PbSnCd2P3Sb (P1) was studied in HSE (remark: doubtful: it includes the strain energy of another functional's geometry), where its ΔH_mix relative to Cd2Sn2P3Sb (C2) and Cd2Pb2P3Sb (C2) equals 0.292 meV/atom.